Calculated properties

| formula | case | functional | remark | result |
|---|---|---|---|---|
| film of cubic GaAs(100) on rock-salt NiO(100) | - | r2SCAN+rVV10 with HSE06 band edges | - | VBO (GaAs relative to NiO) 1.84 eV; CBO (GaAs relative to NiO) -1.48 eV |
| β-K2SO4(100) covered by orthorhombic RbO(011) | - | r2SCAN+rVV10 | - | ideal work of separation 0.27 J/m2; shortest interatomic distance across the interface 2.45 Å; interface dipole 0.11 eV |
| BaWO4(001)–In(101) interface | - | r2SCAN+rVV10 | - | separation between the metal and substrate slabs 2.74 Å |
| defect chalcopyrite ZnAl2Te4(100) covered by cubic LaCd(100) | - | r2SCAN+rVV10 | this method failed a lab check: work of separation | ideal work of separation 1.88 J/m2 |
| trigonal SrMg2As2(0001) covered by orthorhombic ZrPtGe(001) | - | r2SCAN+rVV10 | - | shortest interatomic distance across the interface 2.56 Å; interface dipole 1.82 eV |
| Se_Si at the TiSi(101)/Si(001) interface | 0.84 × 10¹⁴ atoms per square centimeter | r2SCAN | a nearly equal site gives another shift; an idealized interface; this method failed its lab check | interfacial segregation energy (Si bulk reference) -1.57 eV; bulk-to-interface segregation energy ΔE_seg (TiSi bulk reference) -0.61 eV; change in n-type Schottky barrier height (doped − undoped) -0.04 eV |
| film of ZrNi on InAlAs2(001) | - | r2SCAN | - | interface energy -0.02 J/m2 |
| crystalline AgW gate electrode on a-Al2O3, with 2 O/nm² at the interface | - | r2SCAN with HSE06 band edges | a learned potential made the glass; doubtful | Schottky barrier height for holes 3.93 eV |
| hexagonal NbN(10-10) covered by tetragonal Hf3Te2(001) | - | r2SCAN+rVV10 | - | ideal work of separation 0.51 J/m2; shortest interatomic distance across the interface 3.11 Å; ΔΦ (Hf3Te2 relative to NbN) -1.44 eV |
| cubic InAs(111)A covered by hexagonal YGa2(0001) | - | r2SCAN+rVV10 | this method failed a lab check: work of separation | ideal work of separation 2.23 J/m2 |
| HfW2 on 6H-SiC(0001) | - | r2SCAN with HSE06 band edges | this method failed its lab check | Schottky barrier height for electrons 0.87 eV; Schottky barrier height for holes 2.04 eV |
| film of ScRh on diamond(001) | - | r2SCAN | - | interface energy 3.52 J/m2 |